DFT results

1. titanium nitride (TiN), -2% strain applied along the [001] axis: PBE+D3(BJ)-ATM minimum optical phonon frequency ω_min at the Γ point (imaginary modes negative) 521.9 cm^-1
2. zinc-blende FeN in F-43m, +1.6% uniaxial strain along [110]: DFT (PBEsol) minimum optical phonon frequency ω_min at the Γ point (imaginary modes negative) 637.9 cm^-1
3. ZrTiS4 in P-3m1, -2.4% biaxial strain in the (0001) plane: MACE-MPA-0+D3(BJ) (machine-learned potential) minimum optical phonon frequency ω_min at the Γ point (imaginary modes negative) 26.46 cm^-1
4. rhombohedral BiSb3S6 in R3m, no. 160: SevenNet-l3i5+D3(BJ) (machine-learned potential) minimum optical phonon frequency ω_min at the Γ point (imaginary modes negative) 28.23 cm^-1
5. α-cristobalite-like CO2 in P41212, -2.4% biaxial strain in the (001) plane: DFT (PBEsol) minimum optical phonon frequency ω_min at the Γ point (imaginary modes negative) 177.1 cm^-1, relative permittivity εr (electronic contribution, averaged over directions) 3.330, static refractive index n(0) averaged over directions 1.825, ne − no 0.031; vs experimental value: unstrained CO2 (solid, Pa-3): refractive index = 1.41 (at 589 nm)
6. trigonal Ge3C in P-3m1, no. 164: DFT (PBEsol) minimum optical phonon frequency ω_min at the Γ point (imaginary modes negative) 50.08 cm^-1
7. wurtzite silicon carbide, under biaxial strain of -1.5% in the (0001) plane: DFT (PBE) minimum optical phonon frequency ω_min at the Γ point (imaginary modes negative) 256.4 cm^-1
8. alpha-Mg3Bi2 in P-3m1: PET-OMAD-S (machine-learned potential) minimum optical phonon frequency ω_min at the Γ point (imaginary modes negative) 55.14 cm^-1
9. WP in P-6m2, +3% biaxial strain in the (0001) plane, other dimensions held: PET-OMat-S (machine-learned potential) minimum optical phonon frequency ω_min at the Γ point (imaginary modes negative) 309.9 cm^-1
10. trigonal silver pyrovanadate (Ag4V2O7) in P-3m1, no. 164: DFT (PBE) minimum optical phonon frequency ω_min at the Γ point (imaginary modes negative) -147.1 cm^-1
11. tetragonal platinum(II) sulfide (PtS) in P42/mmc, no. 131, (001) in-plane biaxial strain of +1.5%, no out-of-plane cell relaxation: PET-MAD-S 1.6 (machine-learned potential) minimum optical phonon frequency ω_min at the Γ point (imaginary modes negative) 107.0 cm^-1
12. orthorhombic Ba2SrZr3O9 in Pmm2, no. 25: rigid-ion Morse (force field) (remark: doubtful) minimum optical phonon frequency ω_min at the Γ point (imaginary modes negative) 69.79 cm^-1
13. cubic RbTl2Bi in Fm-3m, no. 225, constrained to the KTl2Bi lattice: SevenNet-0 (machine-learned potential) minimum optical phonon frequency ω_min at the Γ point (imaginary modes negative) 48.89 cm^-1
14. VWO5 in Pmc21: SevenNet-0 (machine-learned potential) minimum optical phonon frequency ω_min at the Γ point (imaginary modes negative) -207.8 cm^-1
15. tetragonal TiMoN2 in P4/mmm, no. 123: SevenNet-l3i5 (machine-learned potential) minimum optical phonon frequency ω_min at the Γ point (imaginary modes negative) -157.9 cm^-1
16. TaCu5 in P6322: PET-MAD-S 1.6 (machine-learned potential) minimum optical phonon frequency ω_min at the Γ point (imaginary modes negative) 52.54 cm^-1
17. LiAsF6 in R-3: DFT (PBEsol) minimum optical phonon frequency ω_min at the Γ point (imaginary modes negative) 90.30 cm^-1, relative permittivity εr (electronic contribution, averaged over directions) 2.059, static refractive index n(0) averaged over directions 1.435, ne − no 0.002
18. orthorhombic YIn2GaSb4 in Pmm2, no. 25: MACE-MPA-0 (machine-learned potential) minimum optical phonon frequency ω_min at the Γ point (imaginary modes negative) 13.57 cm^-1
19. InScSTe2, free-standing 2D crystal, under an in-plane biaxial strain of +1%: DFT (LDA) minimum optical phonon frequency ω_min at the Γ point (imaginary modes negative) 17.81 cm^-1
20. cubic KNaSe in F-43m, no. 216, constrained to the RbNaSe lattice: DFT (r2SCAN) (remark: doubtful) minimum optical phonon frequency ω_min at the Γ point (imaginary modes negative) 109.3 cm^-1
21. trigonal In2GaN3 in P-3m1, no. 164, under biaxial strain of +2.25% in the (10-10) plane: GFN1-xTB (tight binding) minimum optical phonon frequency ω_min at the Γ point (imaginary modes negative) 54.15 cm^-1
22. Ga2AlP3 in P3m1, +1.2% biaxial strain in the (0001) plane: DFT (PBEsol) minimum optical phonon frequency ω_min at the Γ point (imaginary modes negative) 51.16 cm^-1
23. rhombohedral K4ZnCSe in R3m, no. 160: PET-OMat-S (machine-learned potential) minimum optical phonon frequency ω_min at the Γ point (imaginary modes negative) 59.45 cm^-1
24. rhombohedral BaCdF2Cl2 in R-3m, no. 166, constrained to the BaHgF2Cl2 lattice: DFT (PBEsol) minimum optical phonon frequency ω_min at the Γ point (imaginary modes negative) -143.2 cm^-1